Calculated properties

Co7Ge in Pmm2, #25; r2SCAN; net spin moment: 1.50 μB per atom
Pd2AgBi in Fm-3m, #225; r²SCAN+rVV10; net spin moment: 0.00 μB per atom
Nb2Co3Si Laves phase; r2SCAN (remark: the magnetic order is undecided); net spin moment: 0.00 μB per atom
Fe4Ni15Zn in P4/mmm, #123; r2SCAN; net spin moment: 1.12 μB per atom
Hf3ZrO8 in P1; HSE06; net spin moment: 0.00 μB per atom
Co2AlSi in Fm-3m, #225; r2SCAN; net spin moment: 0.31 μB per atom
half-Heusler YPdBi in F-43m, #216; r2SCAN; net spin moment: 0.00 μB per atom
Pr2SiP in Cmcm, #63; r2SCAN (remark: 4f moments left out); net spin moment: 0.00 μB per atom
InV2O6 in P-1; r2SCAN (remark: the magnetic order is undecided); net spin moment: 0.11 μB per atom
MgFeIr in P4mm; r2SCAN; net spin moment: 0.00 μB per atom
CsErZnTe3 in Cmcm; HSE06+D3 (remark: 4f moments left out); net spin moment: 0.00 μB per atom
LiTlO2 in I41/amd, #141; r2SCAN; net spin moment: 0.00 μB per atom
Fe6CoAl in R-3m, #166; r2SCAN; net spin moment: 2.13 μB per atom
Sc6S5 in C2/m, #12; r2SCAN; net spin moment: 0.00 μB per atom
K2TeS4 in P1; r²SCAN+rVV10; net spin moment: 0.00 μB per atom
HfCr2 in Fd-3m, #227; r2SCAN; net spin moment: 0.00 μB per atom